Calculated properties

compound, symmetry, case, functional, result
NaLi5Sb2, R3m, -, r2SCAN, energy of formation -0.64 eV per atom
Li15Cu8Si6, P-3, "wavelength: 633, thickness: 10", "r²SCAN, from the optical spectrum", plasma energy of the free electrons 4.31 eV
Na2Zn3SiAs4, Pm, -, r2SCAN, net moment 0.00 μB per atom
TiMo, Pm-3m, -, PBEsol, logarithmic mean energy of the phonons that couple 11.6 meV; London penetration depth without defects 38 nm; coherence length without defects 9 nm; spread of the superconducting gap over the Fermi surface 19 %; product of λ and the phonons' mean square energy 520 meV²